Simulation summary

InAlPAs (R3m), under 2 GPa pressure | HSE06 hybrid DFT | computed lowest direct bandgap 2.228 eV
β-TeO3, (0001) plane strained biaxially by -3%, remaining dimensions unchanged | r2SCAN meta-GGA | strain-induced change in total energy 16.30 meV/atom | average in-plane normal stress (+ tensile, − compressive) -7.596 GPa
Mg3ZnSi2O8 (Cm), +3% uniaxial strain along [001], other dimensions held | HSE06 hybrid DFT | lowest ω_opt(Γ) (< 0 if imaginary) 81.54 cm-1
indium aluminum nitride In2AlN3 (P-3m1), +1.6% (0001) biaxial strain | HSE06 hybrid DFT | computed lowest direct bandgap 2.153 eV
In5Cu intermetallic (P-3m1) | HSE06 hybrid DFT (remark: without LO-TO splitting) | ω_max(Γ) 165 cm-1
WTaSi2C4 (P3m1) | r2SCAN meta-GGA | lowest ω_opt(Γ) (< 0 if imaginary) 65.16 cm-1
Ag2CS3 (P21/m) | r2SCAN meta-GGA | frequency of the highest optical mode at Γ in the computed cell 919.4 cm-1
LiTaOsPb intermetallic (F-43m) | DFT (PBEsol) | total (electronic + ionic) dielectric constant 41.8
Al5As2P3 (R3m) | SG4 | orientationally averaged effective hole mass (harmonic average) 0.343 m₀
ferroelectric orthorhombic ZrO2, under +3.6% shear between [001] and [010] | DFT (PBEsol) | total (electronic + ionic) dielectric constant 26.5; vs experimental value: ZrO2 (phase not stated): static permittivity = 25 (gate dielectric)
nickel silicide NiSi2 (Fm-3m), +2.4% (111) biaxial strain | HSE06 hybrid DFT | DOS within ~0.2 eV of EF 0.252 states/eV per atom | Fermi-surface average of vF 7.566 10⁵ m/s | strain-induced change in total energy 13.50 meV/atom | average in-plane normal stress (+ tensile, − compressive) 7.112 GPa
In4SOTe4 (Imm2) | DFT (PBEsol) (remark: doubtful) | orientationally averaged effective hole mass (harmonic average) 0.216 m₀